Simulation summary

1. hexagonal La2O3 with a bare (0001) surface, O atom (bonded to Mo, and to La of the surface; one of 2 alike) of intact adsorbed MoO2Cl2, adsorption density 0.83 nm⁻²: r²SCAN ΔSCF on r²SCAN+rVV10 geometries (remark: not checked against measurements) O 1s CLS in the initial-state approximation, relative to O bonded to Mo in isolated MoO2Cl2 molecules -1.50 eV